At the DFT (r2SCAN) level, a two-dimensional crystal of BSb (biaxial strain ε<sub>∥</sub> = +2%) (remark: without LO-TO splitting) shows an ω<sub>max</sub>(Γ) of 668 cm⁻¹.
According to SevenNet-0 (machine-learned potential), lithium tin chloride (Li<sub>2</sub>SnCl<sub>6</sub>) (Fm-3m, No. 225) has a volume per atom of 28 Å³ per atom.
At the DFT (PBE) level, Ba<sub>3</sub>ZnP<sub>2</sub>S (P4/mmm, No. 123) shows a volume per atom of 34 Å³ per atom.
At the DFT (PBE) level, hexagonal close-packed Lu shows a near-Fermi-level density of states (DOS, window half-width ≈ 0.2 eV) of 1.738 states/eV per atom, a mean Fermi speed of 2.944 10⁵ m/s, a ħω_p (directional average) of 4.101 eV, a bare in-plane plasma frequency ω<sub>p</sub>,ab of 3.463 eV, an unscreened plasma frequency along c of 5.146 eV and a ρ<sub>0λ</sub> averaged over transport directions of 9.903 10⁻¹⁶ Ω m².